Calculated properties

Task: estimate the ωB97X-D3(BJ) result for the protonolysis reaction Ni(CH$_2$CHCH$_2$)$_2$(g) + HCOOH(g) → Ni(CH$_2$CHCH$_2$)(HCOO)(g) + CH$_3$CHCH$_2$(g).
Answer: Ni-O distance (new bond in the first product) 1.97 Å, Ni-O Mayer bond order (new bond in the first product) 0.99, Hirshfeld charge on the Ni in the first product 0.18 e, H-C distance (new bond in the second product) 1.10 Å and H-C Mayer bond order (new bond in the second product) 0.96

Q: What does r2SCAN + a Boltzmann size-effect model give for tetragonal Pt$_2$Si (monocrystalline with (111) top facet, current flow in the plane of that facet and normal to [1-10], zero surface specularity) (remark: not checked against measurements; its bulk resistivity comes from a calculation that missed its lab check)?
A: The square-wire resistivity at 295 K (5 nm wide) is 19.7 μΩ cm, the square-wire resistivity at 295 K (10 nm wide) is 12.2 μΩ cm and the square-wire resistivity at 295 K (20 nm wide) is 8.11 μΩ cm.

Q: What does r2SCAN with half a core hole give for an O atom (neighbours Zn at 1.88 Å (which has 3 O), Zn at 1.94 Å (4 O), In at 2.03 Å (6 O); 3.02 Å from the defect) at an O vacancy (charge 0; the missing O was bonded to 1 In and 3 Zn; nearest metals Zn at 1.5 Å, Zn at 1.6 Å, In at 2.0 Å, Zn at 3.1 Å and Ga at 3.6 Å) in a-In–Ga–Zn–O with cation ratio In:Ga:Zn = 2:1:2 (remark: such values missed their lab check; a learned potential made the glass)?
A: The shift of the onset of the O K-edge absorption (relative to the same atom without the defect) is -0.39 eV and the shift of the centroid of the O K-edge absorption (relative to the same atom without the defect) is 0.02 eV.

Q: What does scalar-relativistic r2SCAN give for the Co + Mo system (two neutral atoms in free space) (lowest-energy electronic state found)?
A: The energy of the next electron configuration found above the lowest (1 Å apart) is 0.31 eV, the energy of the next electron configuration found above the lowest (1.1 Å apart) is 0.16 eV, the energy of the next electron configuration found above the lowest (1.2 Å apart) is 0.01 eV, the energy of the next electron configuration found above the lowest (1.3 Å apart) is 0.10 eV, the energy of the next electron configuration found above the lowest (1.4 Å apart) is 0.11 eV and the energy of the next electron configuration found above the lowest (1.5 Å apart) is 0.13 eV.

Q: What does r2SCAN+rVV10 with HSE06 band edges give for lanthanum replacing molybdenum (La$_{\mathrm{Mo}}$) in 2H-MoSe$_2$ (P6$_3$/mmc, hexagonal) (Δμ$_i$ = 0 for all elements, relative to the elemental phases) (remark: not checked against measurements)?
A: The formation energy with Fermi level in mid gap is 0.93 eV and the most stable charge with Fermi level in mid gap is -1 e.

Q: What does r2SCAN+rVV10 give for an unsupported (001) nanosheet comprising 6 cationic layers of orthorhombic Pca21-Hf$_{0.5}$Zr$_{0.5}$O$_2$ (polar axis c, Hf and Zr in alternate planes, with 1 × (3 O replaced by 2 N) on each face per 26 Å² cell, faces named by its polarization as cut) (remark: not checked against measurements; the film left that phase as it relaxed, and what it became depends on the search)?
A: The mean bond length of N bound to 4 cations (at the polarization's negative face) is 2.16 Å, the mean Bader charge of N bound to 4 cations (at the polarization's negative face) is -1.72 e, the mean bond length of O bound to 2 cations (at the polarization's negative face) is 2.03 Å and the mean Bader charge of O bound to 2 cations (at the polarization's negative face) is -1.31 e.

Task: estimate the r2SCAN+rVV10 result for initially clean Ge(100)-p(2×2) with buckled dimers after adsorption of 12.5 Cl atoms per nm² (periodic surface cell, 1.28 nm² in area) (remark: a rebuilt layer, which a real surface needn't reach; this method missed its lab check on level shifts).
Answer: shift of the vacuum level from the unmodified surface (against the potential deep in the slab) 1.54 eV

Q: What does hybrid DFT (HSE06) give for Cl on As's site in free-standing monolayer arsenene (buckled honeycomb) (remark: the same atoms are lower as another defect; such sites, shapes and spins missed their lab check)?
A: The net spin moment (charge +1) is 1 μB, the distance from the Cl atom to its nearest neighbour, As (charge +1) is 2.22 Å, the Bader charge of the Cl atom (charge +1) is -0.52 e, the net spin moment (charge 0) is 0.0 μB, the distance from the Cl atom to its nearest neighbour, As (charge 0) is 2.22 Å and the Bader charge of the Cl atom (charge 0) is -0.52 e.